Computed values

formula & space group & theory & remark & net spin moment [μB/atom] \\
\hline
SrGaN & P4/nmm & DFT (r2SCAN) & - & 0.00 \\
Al$_3$CrO$_6$ & R3, #146 & r²SCAN+U & - & 0.00 \\
BaSbO$_2$Cl & Cmcm, #63 & DFT (r2SCAN) & - & 0.00 \\
LiVN$_2$ & Pna2$_1$, #33 & DFT (r2SCAN) & - & 0.00 \\
NaGeTe$_2$ & P-1, #2 & DFT (r2SCAN) & - & 0.00 \\
Sc$_4$Ag$_3$Ga & Im-3m, #229 & DFT (r2SCAN) & - & 0.00 \\
zinc metasilicate ilmenite & - & DFT (r2SCAN) & - & 0.00 \\
VSb$_3$O$_7$ & P-1, #2 & r²SCAN+rVV10 & - & 0.00 \\
chalcopyrite copper gallium telluride & I-42d, #122 & hybrid DFT (HSE06) & - & 0.00 \\
Ca$_5$Bi$_3$O & Fmmm, #69 & hybrid DFT (HSE06) & the magnetic order is undecided & 0.05 \\
ZrNbB$_4$ & P6/mmm, #191 & DFT (r2SCAN) & - & 0.00 \\
Mg$_2$CoTa$_2$O$_8$ & C2/c, #15 & DFT (r2SCAN) & the magnetic order is undecided & 0.23 \\
Nb$_2$VC$_3$ & C2/m, #12 & DFT (r2SCAN) & - & 0.00 \\
BaPb3Te4 & R-3m & r²SCAN+rVV10 & - & 0.00 \\
Sr7TiN6 & Pbcn & DFT (r2SCAN) & - & 0.00 \\
CsTaB2O6 & Pmn21 & DFT (r2SCAN) & - & 0.00 \\
BaSn$_2$O$_3$ & C2/c, #15 & DFT (r2SCAN) & - & 0.00 \\
MgTeO$_4$ & P2$_1$/c, #14 & hybrid DFT (HSE06) & - & 0.00 \\
Ti$_2$Ga$_3$ & P4/m, #83 & DFT (r2SCAN) & - & 0.00 \\
ZrGeTe$_3$ & Pnma, #62 & HSE06+D3 & - & 0.00 \\
kappa-phase Hf$_9$W$_4$Fe & - & DFT (r2SCAN) & the magnetic order is undecided & 0.00 \\
ordered CdTe$_{0.125}$S$_{0.875}$ & F-43m, #216 & hybrid DFT (HSE06) & - & 0.00 \\
Fe$_9$Ir$_3$B$_4$ & Pm, #6 & DFT (r2SCAN) & - & 1.52 \\
Ca2Ge3O8 & C2/m & r²SCAN+U & - & 0.00 \\
Sr$_2$SbH & P4/mmm, #123 & r²SCAN+rVV10 & - & 0.00 \\
Na$_2$Sr$_2$Cd$_{15}$ & R-3m, #166 & DFT (r2SCAN) & - & 0.00 \\
Ag$_2$CdGeS$_4$ & Pna2$_1$, #33 & hybrid DFT (HSE06) & - & 0.00 \\
TlLaSe$_2$ & R-3m, #166 & DFT (r2SCAN) & - & 0.00 \\
CuPt-type In$_{0.5}$Ga$_{0.5}$P & - & hybrid DFT (HSE06) & - & 0.00 \\
CuAl$_2$AsSe$_2$ & I-4m2, #119 & r²SCAN+rVV10 & - & 0.00 \\
Ag2CO3 & P21/m & DFT (r2SCAN) & - & 0.00 \\
Tm$_4$RhAg & F-43m, #216 & DFT (r2SCAN) & 4f moments left out & 0.00 \\